With HSE06, we obtain for monoclinic Ba₂YTe₃ (C2/m) a calculated VBM–CBM gap of 0.00 eV.
Calculations on triclinic C₁₃H₁₆BF₂NO₃ (P1) with HSE06 yield a calculated VBM–CBM gap of 3.18 eV.
With HSE06, we obtain for orthorhombic ThPoS (Pnma) a calculated VBM–CBM gap of 0.63 eV.
Calculations on monoclinic MnIrCl₆ (C2) with HSE06 yield a calculated VBM–CBM gap of 0.16 eV.
With HSE06, we obtain for monoclinic Cu₂ZnGeTe₂S₂ (C2) a calculated VBM–CBM gap of 1.02 eV.
With r²SCAN, we obtain for orthorhombic CaLa₂H₈ (Immm) a calculated VBM–CBM gap of 1.66 eV.
Calculations on trigonal Bi₄SnTe₇ (P3̄m1) with GW (G₀W₀@r2SCAN) yield a calculated VBM–CBM gap of 0.85 eV.
With r²SCAN, we obtain for In4GaSn5 (Cmmm) a calculated VBM–CBM gap of 0.00 eV.